compound & symmetry & method & remark & result \\
\hline
Sc$_{2}$ZnGa & Cmcm & DFT-r2SCAN & - & D$_{calc}$ 5.00 g/cm^3; E$_{hull}$ (compound itself excluded from the hull) 68 meV/atom; E$_{coh}$ per atom 3.58 eV atom⁻¹; DOS(E$_{F}$) 0.67 per eV per atom \\
CaFeF6 & Cc & r2SCAN+U & the magnetic order is undecided & maximum local magnetic moment 3.29 μ_B; saturation magnetic polarisation J$_{s}$ 0.42 T; E(lowest non-FM order) − E(FM) 0.0 meV per magnetic atom \\